DFT results

crystal & space group & experiment & theory & formation energy per atom [eV atom⁻¹] \\
\hline
Hf$_{3}$SiC$_{2}$ & P6$_{3}$/mmc & - & r²SCAN & -0.96 \\
monoclinic Cu2GeS3 & Cc & formation enthalpy = -213.7 kJ/mol (298 K, EMF) & r²SCAN & -0.41 \\
Ni$_{2}$GaO$_{2}$(BO$_{3}$) & Pbam & - & r2SCAN+U & -1.92 \\
CuCd2GaS4 & Cm & - & r²SCAN & -0.69 \\
Al$_{2}$CS & R$\bar{3}$m & - & r²SCAN & -0.73 \\
Ho3SnSe2 & P-3m1 & - & r2SCAN+rVV10 & -1.63 \\
HoSbTe$_{3}$ & R3m & - & r2SCAN+D4 & -0.87 \\
SbAsSe$_{3}$ & Pnma & - & HSE06+D3 & -0.18 \\
RbPrB$_{12}$ & Fm$\bar{3}$m & - & r²SCAN & -0.36 \\
ZnSc$_{3}$N$_{2}$ & P6$_{3}$/mmc & - & r²SCAN & -1.49 \\
Y3Ir3Al & Cmcm & - & r²SCAN & -0.96 \\
NiP & Pbca & - & r²SCAN & -0.47 \\
Cu$_{4}$Hg$_{8}$Ga$_{3}$TaS$_{16}$ & I$\bar{4}$ & - & r²SCAN & -0.43 \\
Nb$_{12}$Ga$_{3}$Sb & Pmmm & - & r²SCAN & -0.26 \\
BaPd$_{2}$Bi$_{2}$ & P2$_{1}$/m & - & r2SCAN+rVV10 & -0.70 \\
AlSe & R3m & - & HSE06+D3 & -0.78 \\
SrMg$_{3}$Zn$_{12}$Se$_{16}$ & I$\bar{4}$m2 & - & r2SCANh & -1.05 \\
PdAg$_{6}$ & R$\bar{3}$m & - & GGA-PBEsol & 0.01 \\
InTaF$_{6}$ & Fm$\bar{3}$m & - & r2SCAN+rVV10 & -3.09 \\
AgSb2As & P4mm & - & r²SCAN & 0.13 \\
Sr$_{4}$PI$_{5}$ & C2/m & - & r²SCAN & -1.85 \\
LaRhPdGe$_{2}$ & P4/nmm & - & r²SCAN & -0.93 \\
CaZn$_{7}$Ta$_{8}$O$_{28}$ & C2 & - & r2SCANh & -2.60 \\
Pb$_{8}$PdSn$_{7}$Te$_{16}$ & Cm & - & r²SCAN & -0.34 \\